formula  system  method  remark  atomic volume of the Co solute (Voronoi) [Å3]
Co substituting for Ru at the metastable form of the coincidence interface of RuAl(110) with O-terminated α-quartz SiO2(0001)  most stable solute position, Γ = 1/1.26 atoms/nm², 10:6 interface supercell, twisted by 0°, SiO2 lattice strained 1.1% and -1%  r2SCAN  an idealized interface, with no sites tried inside the SiO2; the partner has distorted; the clean interface may be only metastable; the host has moments that may be an artifact; the interface was relaxed in a higher electronic state  16.4